Task: estimate the r²SCAN result for In3AlAs2P2 (space group No. 156).
Answer: ΔEf -0.4 eV per atom

Q: What does r²SCAN give for Fe4Pd6ZnAg (space group No. 139)?
A: The ΔEf is -0.2 eV per atom.

Task: estimate the PET-OMat-S (machine-learned potential) result for In2Al5As4P3 (space group R3m).
Answer: ΔEf -0.4 eV per atom

Task: estimate the r²SCAN result for ZrTi3S8 (space group R-3m).
Answer: ΔEf -1.6 eV per atom